Task: estimate the PBE0 result for Pb replacing Ag (PbAg) in BiAgCs2F6 (Fm-3m) (1 in 4) (remark: doubtful).
Answer: total magnetic moment per cell 1 μB

Q: What does r2SCAN meta-GGA give for a neutral Ga vacancy defect (VGa) in zinc-blende gallium(III) arsenide (F-43m) (32-atom cell) (remark: doubtful: the moment doesn't fit the electron count, so bands are partly filled on this k-mesh)?
A: The total magnetic moment per cell is 1.889 μB and the maximum spin magnetic moment on a single atom is 0.168 μB.